Calculated properties

r2SCAN predicts that a He interstitial (Heᵢ) in zirconium(IV) nitride [#62] has a binding energy of one added He atom of -1.62 eV, a volume that one added He atom takes up of 3.0 Å³ and a change of the cell's net moment with one He atom added of 0.00 μB. r2SCAN gives a He interstitial (Heᵢ) in NaZr₈TaC₈Sb₂ [#157] a binding energy of one added He atom of -0.73 eV, a volume that one added He atom takes up of 3.1 Å³ and a change of the cell's net moment with one He atom added of 0.00 μB. r2SCAN predicts that a He interstitial (Heᵢ) in Ba₂LaBiO₆ [#14] (remark: in a cell of 20 atoms) has a binding energy of one added He atom of -0.94 eV and a volume that one added He atom takes up of 4.4 Å³. r2SCAN predicts that a He interstitial (Heᵢ) in Hf₂Ti₆N₈Te [#65] (remark: in a cell of 34 atoms) has a binding energy of one added He atom of -0.27 eV and a volume that one added He atom takes up of 0.9 Å³. r2SCAN gives a He interstitial (Heᵢ) in diniobium carbide [#164] a binding energy of one added He atom of -3.31 eV, a volume that one added He atom takes up of 4.7 Å³ and a change of the cell's net moment with one He atom added of 0.00 μB. r2SCAN predicts that a He interstitial (Heᵢ) in Zr₈Pb₅C₆ [#10] (remark: in a cell of 38 atoms) has a binding energy of one added He atom of -0.23 eV and a volume that one added He atom takes up of 2.6 Å³. r2SCAN predicts that a He interstitial (Heᵢ) in Mg₄Al₁₅Si₁₃N₃₅ [#156] has a binding energy of one added He atom of -0.02 eV, a volume that one added He atom takes up of 0.2 Å³ and a change of the cell's net moment with one He atom added of 0.00 μB. r2SCAN gives interstitial He in LaRu2P2 [P21/m] (remark: in a cell of 20 atoms, with one La atom pushed out of its site) a binding energy of one added He atom of -0.69 eV and a volume that one added He atom takes up of 3.2 Å³. r2SCAN gives a He interstitial (Heᵢ) in La₂Th₆PaS₁₀ [#12] a binding energy of one added He atom of -0.23 eV, a volume that one added He atom takes up of 2.6 Å³ and a change of the cell's net moment with one He atom added of 0.00 μB. r2SCAN predicts that a He interstitial (Heᵢ) in PdPtAl₄ [#123] has a binding energy of one added He atom of -1.32 eV, a volume that one added He atom takes up of 4.0 Å³ and a change of the cell's net moment with one He atom added of 0.00 μB. r2SCAN gives interstitial He in IrSi5P3 [P1] a binding energy of one added He atom of -1.62 eV, a volume that one added He atom takes up of 4.5 Å³ and a change of the cell's net moment with one He atom added of 0.00 μB. r2SCAN gives interstitial He in CaLu2Rh2GeSi2 [Cmcm] a binding energy of one added He atom of -1.11 eV, a volume that one added He atom takes up of 3.1 Å³ and a change of the cell's net moment with one He atom added of 0.00 μB. r2SCAN predicts that a He interstitial (Heᵢ) in Th₇Co₄Ge₂Si₇ [#65] has a binding energy of one added He atom of -1.23 eV, a volume that one added He atom takes up of 5.2 Å³ and a change of the cell's net moment with one He atom added of -0.03 μB. r2SCAN predicts that a He interstitial (Heᵢ) in ZnHfN₂ [#33] has a binding energy of one added He atom of -1.40 eV, a volume that one added He atom takes up of 2.9 Å³ and a change of the cell's net moment with one He atom added of 0.00 μB. r2SCAN gives interstitial He in Ba3InRu2O9 [P63/mmc] (remark: in a cell of 30 atoms) a binding energy of one added He atom of -1.35 eV and a volume that one added He atom takes up of 4.8 Å³. r2SCAN gives interstitial He in YHf2Ta6N10 [Pm] a binding energy of one added He atom of -0.49 eV, a volume that one added He atom takes up of 1.5 Å³ and a change of the cell's net moment with one He atom added of 0.00 μB. r2SCAN predicts that a He interstitial (Heᵢ) in CaCuSF [#129] has a binding energy of one added He atom of -1.53 eV, a volume that one added He atom takes up of 8.3 Å³ and a change of the cell's net moment with one He atom added of 0.00 μB. r2SCAN gives a He interstitial (Heᵢ) in zirconium monoxide [#12] a binding energy of one added He atom of -0.57 eV, a volume that one added He atom takes up of 2.0 Å³ and a change of the cell's net moment with one He atom added of 0.00 μB. r2SCAN predicts that a He interstitial (Heᵢ) in Yb₂HfTa₂C₅ [#166] has a binding energy of one added He atom of -2.96 eV, a volume that one added He atom takes up of 4.7 Å³ and a change of the cell's net moment with one He atom added of 0.05 μB. r2SCAN gives a He interstitial (Heᵢ) in Sc₆Zr₂Ta₂C₉ [#2] (remark: in a cell of 19 atoms) a binding energy of one added He atom of -0.62 eV and a volume that one added He atom takes up of 2.8 Å³. r2SCAN gives a He interstitial (Heᵢ) in Rh₃GaSb [#156] (remark: in a cell of 15 atoms) a binding energy of one added He atom of -1.36 eV and a volume that one added He atom takes up of 3.2 Å³. revTPSS predicts that a He interstitial (Heᵢ) in Zr₄Ru₇As₆ [#229] (remark: in a cell of 17 atoms) has a binding energy of one added He atom of -2.53 eV and a volume that one added He atom takes up of 7.2 Å³. r2SCAN gives a He interstitial (Heᵢ) in Ba₂Zr₅N₈ [#8] (remark: in a cell of 30 atoms) a binding energy of one added He atom of -0.22 eV and a volume that one added He atom takes up of 1.7 Å³. r2SCAN gives a He interstitial (Heᵢ) in BaLaMgRuO₆ [#82] a binding energy of one added He atom of -1.65 eV, a volume that one added He atom takes up of 7.1 Å³ and a change of the cell's net moment with one He atom added of 0.00 μB. r2SCAN predicts that a He interstitial (Heᵢ) in Y₄Sc₃S₈ [#139] has a binding energy of one added He atom of -0.29 eV, a volume that one added He atom takes up of 2.4 Å³ and a change of the cell's net moment with one He atom added of 0.00 μB. r2SCAN gives interstitial He in Sc4Zr2C5 [C2/m] a binding energy of one added He atom of -0.48 eV, a volume that one added He atom takes up of 2.1 Å³ and a change of the cell's net moment with one He atom added of 0.00 μB. r2SCAN gives a He interstitial (Heᵢ) in KHf₄Ta₂N₉ [#12] a binding energy of one added He atom of -0.03 eV, a volume that one added He atom takes up of 1.6 Å³ and a change of the cell's net moment with one He atom added of 0.00 μB. r2SCAN predicts that a He interstitial (Heᵢ) in Sc₂Nb₂C₃ [#166] has a binding energy of one added He atom of -1.85 eV, a volume that one added He atom takes up of 5.4 Å³ and a change of the cell's net moment with one He atom added of 0.00 μB. r2SCAN predicts that a He interstitial (Heᵢ) in Y₅Pd₁₄ [#2] (remark: in a cell of 19 atoms) has a binding energy of one added He atom of -1.08 eV and a volume that one added He atom takes up of 3.8 Å³. r2SCAN predicts that a He interstitial (Heᵢ) in Sr₂Zr₁₀Bi₂N₅ [#119] has a binding energy of one added He atom of -0.66 eV, a volume that one added He atom takes up of 4.8 Å³ and a change of the cell's net moment with one He atom added of 0.00 μB. r2SCAN gives a He interstitial (Heᵢ) in Zr₆N [#162] a binding energy of one added He atom of -2.36 eV, a volume that one added He atom takes up of 6.6 Å³ and a change of the cell's net moment with one He atom added of 0.00 μB. r2SCAN gives a He interstitial (Heᵢ) in Al₂VO₅ [#63] a binding energy of one added He atom of -0.63 eV, a volume that one added He atom takes up of 1.3 Å³ and a change of the cell's net moment with one He atom added of 0.00 μB.